First-principles data

| crystal | space group | system | theory | remark | result |
|---|---|---|---|---|---|
| melt-quenched amorphous InGaZnO₄ (quench rate 270 K/ps) | - | 96 O atoms, undefected host, quenched structure no. 3 | r2SCAN meta-GGA | not checked against measurements; a learned potential made the glass | mean initial-state O 1s binding-energy shift (of the 3 bonded to 1 In and 2 Zn, relative to the mean of all) -1.06 eV |
| bare Mo(110) | - | C atom (bonded to O and Ru, and to 3 Mo of the surface; one of 3 alike) of intact adsorbed tricarbonyl(2,3-dimethylbutadiene)ruthenium, coverage 0.89 per nm² | r²SCAN+rVV10 | at best metastable, as a reacted form is lower | bond length C-O 1.34 Å; bond length C-Ru 2.01 Å; shortest bond length C-Mo (to the surface) 2.17 Å; longest bond length C-Mo (to the surface) 2.30 Å; height above the adsorbate-free surface's top heavy atom 1.4 Å |
| W | Im-3m | W vacancy at the 1/2⟨111⟩ edge dislocation, Burgers vector 1/2⟨111⟩, line along ⟨112⟩, glide plane (110), one defect per 7.7 Å of line | r²SCAN on PBEsol geometries | this method missed its lab check | binding energy to the dislocation (positive if they attract) 2.53 eV |
| amorphous indium gallium zinc oxide with an atomic ratio of In:Ga:Zn = 3:1:1 | - | O atom (neighbours Ga at 1.86 Å (which has 4 O), In at 2.14 Å (6 O), In at 2.19 Å (6 O), In at 2.39 Å (4 O); 3.27 Å from the defect) at an O vacancy holding one H (charge -1; as H on metal; the missing O was bonded to 2 In and 2 Zn; nearest metals Zn at 2.0 Å, In at 2.3 Å, In at 2.4 Å, Ga at 2.5 Å and Zn at 2.6 Å) | r2SCAN meta-GGA | such values missed their lab check; a learned potential made the glass; it may ionize in a larger cell; metals trap two of the electrons, and in HSE06 such forms are almost never as stable as charge +1 | quadrupole coupling C_Q of ¹⁷O 2.76 MHz; field-gradient asymmetry η 0.77 |
| fluorinated m-HfO₂(1̄11), F areal density 18.3 × 10¹⁴ cm⁻² | - | ligand transfer F* + SiHCl(CH3)2 → Cl* + SiHF(CH3)2, which hands Cl to a top Hf atom (originally bonded to 5 F and 3 O), 1.31 nm² supercell | RPBE//r²SCAN+rVV10 | r2SCAN+rVV10 missed its lab check on barriers; a lower path may exist; includes a rearrangement after desorption; the starting site has a lower form; the surface is metastable, as it has a lower form | overall barrier (largest rise from any state to a later one, desorption included) 2.18 eV |
| bare Cu(111) | - | tetrakis(tert-butoxo)hafnium adsorbed on a full inhibitor layer of butylphosphonic acid (bound by BuPO3H2 → PC4H10O3* + ½ H2; 5.4 per nm²), 1.48 nm² cell | transition-state theory on optB88-vdW//r²SCAN+rVV10 | not checked against measurements; with estimated vibrations | log10 of the rate constant of molecular desorption in s⁻¹ (150 °C) 11.2 |
| c-BN | - | Hᵢ-V_{B} complex, ground-state structure at each charge state q | HSE06 hybrid DFT | not checked against measurements | transition level above valence band (0/-1) 1.88 eV; pressure coefficient of the transition level's height above the valence band (0/-1) 1 meV/GPa; pressure coefficient of the transition level's depth below the conduction band (0/-1) 3 meV/GPa |
| the gas-phase abstraction Ni(acac)2 + Cl → Ni(CH3C(O)CHC(CH2)O)(acac) + HCl | - | acac: acetylacetonate | ωB97X-D3(BJ) | a ground state's spin is unsure | reaction entropy at 298 K and 1 bar 21.4 J/(mol K); zero-point contribution to the reaction enthalpy -17.0 kJ/mol |